Task: estimate the r2SCAN meta-GGA result for a Hᵢ-S_Si pair in diamond cubic Si (most favourable atomic arrangement for each defect charge).
Answer: charge-state +1 relaxation volume, Fermi level pinned to the valence band edge 5.4 Å³, trace of the relaxation volume tensor for q = +1, E_F at the CBM 2.5 Å³, sensitivity of the defect formation energy to biaxial tensile strain in the (001) plane, charge state +1, electron chemical potential at the VBM -41 meV/%, dE_f/dε for uniaxial stress ∥ [110] (ε > 0 in tension, q = +1, E_F = E_VBM, min. over orientations) -43 meV/% and upper limit over orientations of the formation energy vs. tensile strain slope, uniaxial stress along [110], charge +1, Fermi energy at the valence band edge 4 meV/%

Q: What does B3LYP-D4/C-PCM give for the first transition state in the aqueous cleavage of the Si-O bond of Si-OH at a corner of the cage Si4O6, whose other corners bear H (a cluster model of SiO2) by OH⁻ (3 further explicit waters, etchant at 1 mol/L, associative path; at this point: Si-O forms and 2 H transfers)?
A: The Si-O bond distance (bond to the leaving group) is 1.607 angstrom, the magnitude of the unstable-mode frequency is 157 cm^-1, the interatomic distance r(Si-O) for the developing bond is 2.220 angstrom and the angle θ between the incipient bond and the bond to the leaving group (LG) is 84 degrees.

Q: What does HISS give for near-interface Hf_Si in the HfO₂/Si(001) system (0.4 Å into the amorphous HfO2 from interface 2, the lower (001) face of Si against HfO2, at a site bonded to 2 O + 2 Si, Fermi level at the VBM of Si, against hcp Hf and Si) (remark: one site in one model; includes a wider rearrangement of the stack; a hybrid's energy for a metal is a doubtful reference; not checked against measurements)?
A: The defect formation energy in charge state +1 is -0.89 eV, the defect formation energy in charge state 0 is -0.24 eV and the defect formation energy in charge state -1 is 1.65 eV.

Task: estimate the r2SCAN+rVV10 result for a rearranged form of fluorinated wurtzite ZnO(10-10), with F, after replacing 0.7 O per nm² by 2 F each (1.34 nm² cell).
Answer: vacuum level offset between the modified and unmodified surfaces (modified minus unmodified), referenced to the bulk-like region of the slab 0.02 eV

Q: What does DFT-LDA give for indium- and fluorine-doped TiO₂ anatase (1 In in place of titanium and 1 F in place of oxygen in 16 formula units) (most stable arrangement identified, unstressed, Pmm2 (No. 25), ideal anatase frame with a ≤ b) (remark: the same calculation in PBEsol on the r2SCAN+rVV10 structure missed its lab check)?
A: The ε_∞ along a is 6.35, the high-frequency dielectric constant along b is 6.61 and the cc component of the high-frequency dielectric tensor ε_∞ is 6.01.

Task: estimate the harmonic transition-state theory on rev-vdW-DF2 result for dissociation of adsorbed SiBr₂N(CH₃)₂ into adsorbed N(CH₃)₂ and SiBr₂ on Si/Ti-terminated C54-TiSi₂(131) (axis setting a < b < c) (remark: this method missed its lab check on barriers; a bond is so stretched that an adsorbate may be little more than its pieces; only an estimate, as no saddle converged; a reactant or product has no intact minimum; further bonds break past the saddle).
Answer: log10(k_f/s⁻¹) at 200 °C 5.0, log10(k_f/s⁻¹) at 300 °C 6.3 and log10(k_f/s⁻¹) at 400 °C 7.3

Q: What does r2SCAN ΔSCF on r2SCAN+rVV10 geometries give for an Ir atom (bonded to 5 C, and to 4 Cu of the surface) of intact adsorbed (1,3-cyclohexadiene)(methylcyclopentadienyl)iridium on bare Cu(111) (coverage 0.67 per nm²) (remark: not checked against measurements; partly dissociated, with a bond stretched by over 18%; less sure for a transition metal in a compound)?
A: The core-level Ir 4f7/2 binding-energy shift (relative to Ir bonded to 9 C in gaseous Ir(MeCp)(chd), after adding the adsorbate-free surface's work function) is -1.17 eV, the initial-state part of the Ir 4f7/2 shift (relative to Ir bonded to 9 C in gaseous Ir(MeCp)(chd), after adding the adsorbate-free surface's work function) is 1.45 eV and the final-state (screening) part of the Ir 4f7/2 shift (relative to Ir bonded to 9 C in gaseous Ir(MeCp)(chd), after adding the adsorbate-free surface's work function) is -2.62 eV.

Task: estimate the PBEsol on rescaled r2SCAN geometries result for oxygen trapped by the nickel vacancy in NiSi in Pnma, orthorhombic (remark: not checked against measurements).
Answer: log10 of the vacancy concentration per host atom required to trap 50% of the O at 100 °C -29.0, log10 of the vacancy concentration per host atom required to trap 50% of the O at 400 °C -16.1 and log10 of the vacancy concentration per host atom required to trap 50% of the O at 800 °C -10.1